formula; symmetry; system; method; remark; result
SrCaInN; Cmcm, No. 63; substitutional Ba on the Ca site (Ba_Ca), 1 in 8; r²SCAN+SOC; -; DOS within ~0.4 eV of EF 0.327 states/eV per atom
ScTiIrNi; F-43m, No. 216; -; PBEsol; -; lowest zone-centre optic mode frequency (negative when imaginary) 108.7 cm-1
Y3RhPd2InSn2; Amm2; (010) surface, 6.6 Å film; SOGGA; -; WF 3.42 eV
Ba2MgSeO6; Fm-3m, No. 225; -; SOGGA; doubtful: it includes the strain energy of another functional's geometry; formation energy -2.16 eV atom⁻¹